Computed values

O at the Σ3 STGB (boundary plane (111), tilt axis [11̄0]) in bcc W (1.44 solute atoms per nm²) was studied in r²SCAN (remark: this method missed its lab check), where its segregation energy at the most stable site, relative to the most stable site in bulk W (negative = bound) equals -3.36 eV.